At the vdW-DF-cx level, a (100) slab of ordered Mg0.5Zn0.5Se [No. 31] (8.2 Å film) shows an EA of 3.52 eV.

At the DFT-LDA level, the (100) surface of K3H2F [Immm] (5.8 Å film) shows an EA of 0.61 eV.

At the HSE06+D3 level, a 2D sheet of CuAlTe2 [No. 6] (2 layers) (remark: doubtful) shows an EA of 3.35 eV.

According to r2SCAN meta-GGA, a (100) slab of Al3PAs2 [No. 119] (7.9 Å film) has an EA of 4.28 eV.

According to HISS, a (11-20) slab of SrCaNCl [No. 160] (3.7 Å film) has an EA of 1.31 eV.

At the r2SCAN+D3(BJ) level, a (11-20) slab of ordered In0.5Ga0.5P0.5Sb0.5 [No. 156] (6.3 Å film) shows an EA of 4.60 eV.

At the r2SCAN meta-GGA level, a (001) film of CaPtH4 (about 10 Å thick (on the ordered crystal's own axes), with F for the outermost H) shows an EA of 3.01 eV.

At the BEEF-vdW level, a (11-20) slab of ordered Cd0.2Hg0.2Zn0.6Te [No. 160] (6.6 Å film) shows an EA of 4.04 eV.

According to HSE12s, neutral Va_{Ru} in a sheet of Ag2RuBr6 (36-atom cell) (remark: doubtful) has an EA of 6.30 eV.

According to TASK, a slab cut parallel to the (100) plane of SrAl2Te4 (about 12 Å thick (on the ordered crystal's own axes)) has an EA of 2.72 eV.

At the mBEEF level, a (10-10) slab of Pb2CdSe3 [No. 164] (14.6 Å film) shows an EA of 3.92 eV.

According to r2SCAN meta-GGA, a (010) slab of BaSrCdAs2 [No. 36] (8.7 Å film) has an EA of 1.72 eV.

According to DFT-LDA, a (11-20) slab of In2O3 [No. 148] (5.5 Å film) has an EA of 5.63 eV. Experimentally, In2O3 (Ia-3) has an electron affinity of 4.5 eV.

At the r2SCAN meta-GGA level, the (010) surface of Hg5Se3Te2 [Imm2] (11.1 Å film) shows an EA of 4.78 eV.

According to HISS, the (100) surface of Na2MgSnSe4 [I-4] (13.8 Å film) has an EA of 3.79 eV.

At the r2SCAN+SOC level, a (010) slab of BaMgF4 [No. 63] (14.4 Å film) shows an EA of 1.02 eV.

At the HSE12s level, a 2D sheet of Hf2SnS6 [No. 162] (1 layer) shows an EA of 5.67 eV.

According to HSEsol, a (11-20) slab of FrOsF6 [No. 148] (12.1 Å film) has an EA of 5.25 eV.

At the mTASK level, a 2D sheet of NbS2H [No. 160] (3 layers) (remark: doubtful) shows an EA of 3.89 eV.

According to HSE12, a (110) film of KNa2P (about 8 Å thick (on the ordered crystal's own axes), with Li for the outermost Na) has an EA of 2.53 eV.

According to HSE06 hybrid DFT, a 2D sheet of Ge2ZrF8 [No. 12] (2 layers) has an EA of 1.93 eV.

At the HSEsol level, a (100) slab of ordered In0.8Ga0.2P [No. 119] (8.2 Å film) shows an EA of 3.80 eV.

According to rev-vdW-DF2, a (11-20) slab of K3LaBr6 [No. 148] (8.2 Å film) has an EA of 2.24 eV.

According to HISS, a (001) slab of Ba3GeO [No. 62] (14.9 Å film) has an EA of 1.34 eV.